Calculated properties

At the LDA level, Hf0.5Zr0.5O2 (Pca2₁) doped with Ce at 6.25% of the cation sublattice ((001) film at +2% biaxial strain, one quasi-random Hf15Zr15Ce2O64 cell, uniform polarization reversal through the tetragonal structure) (remark: not checked against measurements; the tetragonal structure is no minimum here, so the path may pass by others) shows an E_reversed − E_initial (dopants fixed in place) of 2.8 meV per formula unit and a c-axis spontaneous polarization, half the polarization change on switching of 47.9 μC/cm².

At the LDA level, polar orthorhombic (Pca21) HfO2 with Ba on 3.12% of the cation sites and compensating vacancies on 1.56% of the O sites ((111) film at -1% biaxial strain, one quasi-random Hf31BaO63 cell, uniform polarization reversal with the polar and spacer layers swapping roles) (remark: not checked against measurements) shows an E_reversed − E_initial (dopants fixed in place) of 39.7 meV per formula unit and a c-axis spontaneous polarization, half the polarization change on switching of 53.8 μC/cm².

At the LDA level, vacancy-compensated Ca-doped Pca2₁ Hf0.5Zr0.5O2, Ca on 3.12% of cation sites and vacancies on 1.56% of O sites ((001) film at +3% biaxial strain, one quasi-random Zr16Hf15CaO63 cell, uniform polarization reversal through the tetragonal structure) (remark: not checked against measurements; the tetragonal structure is no minimum here, so the path may pass by others) shows an E_reversed − E_initial (dopants fixed in place) of 10.7 meV per formula unit and a c-axis spontaneous polarization, half the polarization change on switching of 42.6 μC/cm².

At the PBEsol level, vacancy-compensated Sc-doped Pca2₁ Hf0.5Zr0.5O2, Sc on 6.25% of cation sites and vacancies on 1.56% of O sites ((111) film at +3% biaxial strain, one quasi-random Hf15Zr15Sc2O63 cell, uniform polarization reversal with the polar and spacer layers swapping roles) (remark: not checked against measurements) shows an E_reversed − E_initial (dopants fixed in place) of 0.1 meV per formula unit and a c-axis spontaneous polarization, half the polarization change on switching of 39.7 μC/cm².

At the r2SCAN level, polar orthorhombic HfO2 with both Sn substitution (3.12% of cation sites) and uncompensated O-site vacancies (3.12% of O sites) (stress-free, one quasi-random Hf31SnO62 cell, uniform polarization reversal through the tetragonal structure) (remark: not checked against measurements) shows an E_reversed − E_initial (dopants fixed in place) of 0.1 meV per formula unit and a c-axis spontaneous polarization, half the polarization change on switching of 48.1 μC/cm².

At the LDA level, polar orthorhombic (Pca21) HfO2 with Si on 12.5% of the cation sites, with the dopants filling adjacent cation planes in turn, normal to the polar phase's a axis (stress-free, Hf28Si4O64 cell, uniform polarization reversal with the polar and spacer layers swapping roles) (remark: not checked against measurements) shows an E_reversed − E_initial (dopants fixed in place) of 26.5 meV per formula unit and a c-axis spontaneous polarization, half the polarization change on switching of 40.0 μC/cm².

According to LDA, Hf0.5Zr0.5O2:(Al,Ta) in the polar Pca2₁ phase, on 3.12% and 3.12% of cation sites respectively (stress-free, one quasi-random Hf15Zr15AlTaO64 cell, uniform polarization reversal with the polar and spacer layers swapping roles) (remark: not checked against measurements) has an E_reversed − E_initial (dopants fixed in place) of -1.5 meV per formula unit and a c-axis spontaneous polarization, half the polarization change on switching of 54.6 μC/cm².

According to r2SCAN, vacancy-compensated La-doped Pca2₁ Hf0.5Zr0.5O2, La on 6.25% of cation sites and vacancies on 1.56% of O sites ((111) film at -2% biaxial strain, one quasi-random Hf15Zr15La2O63 cell, uniform polarization reversal with the polar and spacer layers swapping roles) (remark: not checked against measurements) has an E_reversed − E_initial (dopants fixed in place) of 33.4 meV per formula unit and a c-axis spontaneous polarization, half the polarization change on switching of 48.6 μC/cm².

At the r2SCAN+rVV10 level, HfO2 (polar orthorhombic, Pca2_1) co-doped with Al on 3.12% and Gd on 3.12% of cation sites, with charge-compensating vacancies on 1.56% of the O sublattice (stress-free, one quasi-random Hf30AlGdO63 cell, uniform polarization reversal with the polar and spacer layers swapping roles) (remark: not checked against measurements) shows an E_reversed − E_initial (dopants fixed in place) of 20.8 meV per formula unit and a c-axis spontaneous polarization, half the polarization change on switching of 47.6 μC/cm².

At the PBEsol level, polar orthorhombic (Pca21) ZrO2 with Te on 3.12% of the cation sites (stress-free, one quasi-random Zr31TeO64 cell, uniform polarization reversal with the polar and spacer layers swapping roles) (remark: not checked against measurements) shows an E_reversed − E_initial (dopants fixed in place) of 0.0 meV per formula unit and a c-axis spontaneous polarization, half the polarization change on switching of 52.5 μC/cm².

According to r2SCAN+rVV10, ZrO2 (Pca2₁) doped with Si at 6.25% of the cation sublattice ((111) film at -1% biaxial strain, one quasi-random Zr30Si2O64 cell, uniform polarization reversal with the polar and spacer layers swapping roles) (remark: not checked against measurements) has an E_reversed − E_initial (dopants fixed in place) of -0.1 meV per formula unit, a c-axis spontaneous polarization, half the polarization change on switching of 40.7 μC/cm² and an out-of-plane spontaneous polarisation of 24.1 μC/cm².

According to r2SCAN+rVV10, polar orthorhombic (Pca21) HfO2 with Si on 6.25% of the cation sites ((001) film at +1% biaxial strain, one quasi-random Hf30Si2O64 cell, uniform polarization reversal with the polar and spacer layers swapping roles) (remark: not checked against measurements; the polar phase is strongly distorted) has an E_reversed − E_initial (dopants fixed in place) of 1.1 meV per formula unit and a c-axis spontaneous polarization, half the polarization change on switching of 35.2 μC/cm².

According to r2SCAN, polar orthorhombic (Pca21) HfO2 with Gd on 6.25% of the cation sites, Si on 3.12% of the cation sites and compensating vacancies on 1.56% of the O sites (stress-free, one quasi-random Hf29Gd2SiO63 cell, uniform polarization reversal with the polar and spacer layers swapping roles) (remark: not checked against measurements; includes an atom's hop to another site) has an E_reversed − E_initial (dopants fixed in place) of 22.0 meV per formula unit and a c-axis spontaneous polarization, half the polarization change on switching of 42.2 μC/cm².

At the r2SCAN+rVV10 level, polar orthorhombic (Pca21) HfO2 with 75% Zr on the cation sites, the dopants filling adjacent cation planes in turn, normal to the b axis (stress-free, Zr24Hf8O64 cell, uniform polarization reversal with the polar and spacer layers swapping roles) (remark: not checked against measurements) shows an E_reversed − E_initial (dopants fixed in place) of 0.0 meV per formula unit and a c-axis spontaneous polarization, half the polarization change on switching of 53.8 μC/cm².

At the PBEsol level, Hf0.5Zr0.5O2 (Pca2₁) doped with Ti at 9.38% of the cation sublattice (stress-free, one quasi-random Zr15Hf14Ti3O64 cell, uniform polarization reversal with the polar and spacer layers swapping roles) (remark: not checked against measurements) shows an E_reversed − E_initial (dopants fixed in place) of 0.4 meV per formula unit and a c-axis spontaneous polarization, half the polarization change on switching of 51.7 μC/cm².

At the r2SCAN level, vacancy-compensated Mn-doped Pca2₁ Hf0.5Zr0.5O2, Mn on 3.12% of cation sites and vacancies on 1.56% of O sites (stress-free, one quasi-random Zr16Hf15MnO63 cell, uniform polarization reversal with the polar and spacer layers swapping roles) (remark: not checked against measurements) shows an E_reversed − E_initial (dopants fixed in place) of 15.7 meV per formula unit and a c-axis spontaneous polarization, half the polarization change on switching of 48.8 μC/cm².

At the LDA level, polar orthorhombic (Pca21) ZrO2 with Gd on 6.25% of the cation sites and compensating vacancies on 1.56% of the O sites ((111) film at -1% biaxial strain, one quasi-random Zr30Gd2O63 cell, uniform polarization reversal with the polar and spacer layers swapping roles) (remark: not checked against measurements) shows an E_reversed − E_initial (dopants fixed in place) of 12.0 meV per formula unit and a c-axis spontaneous polarization, half the polarization change on switching of 46.9 μC/cm².

According to r2SCAN+rVV10, polar orthorhombic (Pca21) ZrO2 with Ga on 3.12% of the cation sites and Nb on 3.12% of the cation sites (stress-free, one quasi-random Zr30GaNbO64 cell, uniform polarization reversal with the polar and spacer layers swapping roles) (remark: not checked against measurements) has an E_reversed − E_initial (dopants fixed in place) of -1.2 meV per formula unit and a c-axis spontaneous polarization, half the polarization change on switching of 51.0 μC/cm².

At the LDA level, Hf0.5Zr0.5O2:(Al,Nb) in the polar Pca2₁ phase, on 12.5% and 12.5% of cation sites respectively (stress-free, one quasi-random Hf12Zr12Al4Nb4O64 cell, uniform polarization reversal with the polar and spacer layers swapping roles) (remark: not checked against measurements) shows an E_reversed − E_initial (dopants fixed in place) of 10.7 meV per formula unit and a c-axis spontaneous polarization, half the polarization change on switching of 46.4 μC/cm².

At the r2SCAN+rVV10 level, HfO2 (Pca2₁) doped with Ce at 6.25% of the cation sublattice ((111) film at 0% biaxial strain, one quasi-random Hf30Ce2O64 cell, uniform polarization reversal with the polar and spacer layers swapping roles) (remark: not checked against measurements) shows an E_reversed − E_initial (dopants fixed in place) of 0.0 meV per formula unit, a c-axis spontaneous polarization, half the polarization change on switching of 51.5 μC/cm² and an out-of-plane spontaneous polarisation of 30.0 μC/cm².

At the r2SCAN+rVV10 level, polar orthorhombic (Pca21) ZrO2 with Gd on 6.25% of the cation sites, Ge on 3.12% of the cation sites and compensating vacancies on 1.56% of the O sites (stress-free, one quasi-random Zr29Gd2GeO63 cell, uniform polarization reversal through the tetragonal structure) (remark: not checked against measurements) shows an E_reversed − E_initial (dopants fixed in place) of 24.6 meV per formula unit and a c-axis spontaneous polarization, half the polarization change on switching of 43.3 μC/cm².

According to PBEsol, cation–anion codoped Pca2₁ HfO2 (Gd on 3.12% of cation sites, F on 1.56% of anion sites) (stress-free, one quasi-random Hf31GdO63F cell, uniform polarization reversal with the polar and spacer layers swapping roles) (remark: not checked against measurements) has an E_reversed − E_initial (dopants fixed in place) of 15.8 meV per formula unit and a c-axis spontaneous polarization, half the polarization change on switching of 52.9 μC/cm².

At the LDA level, ZrO2 (Pca2₁) doped with Ti at 9.38% of the cation sublattice (stress-free, one quasi-random Zr29Ti3O64 cell, uniform polarization reversal with the polar and spacer layers swapping roles) (remark: not checked against measurements) shows an E_reversed − E_initial (dopants fixed in place) of 0.1 meV per formula unit and a c-axis spontaneous polarization, half the polarization change on switching of 55.6 μC/cm².

According to LDA, ZrO2:(Al,Nb) in the polar Pca2₁ phase, on 12.5% and 12.5% of cation sites respectively (stress-free, one quasi-random Zr24Al4Nb4O64 cell, uniform polarization reversal with the polar and spacer layers swapping roles) (remark: not checked against measurements) has an E_reversed − E_initial (dopants fixed in place) of 7.3 meV per formula unit and a c-axis spontaneous polarization, half the polarization change on switching of 44.8 μC/cm².